RuCp2/Ni(111) (clean surface), coverage 1.20 per nm², intact by r2SCAN+rVV10 (remark: partly dissociated, with a bond stretched by over 18%; at best metastable, as a reacted form is lower in r2SCAN+rVV10) => shortest bond from adsorbate Ru to surface Ni 2.44 Å, shortest bond from adsorbate C to surface Ni 1.97 Å, largest change in Ru-C bond length on adsorption 2.543 Å, largest change in C-H bond length on adsorption 0.085 Å, largest change in C-C bond length on adsorption 0.047 Å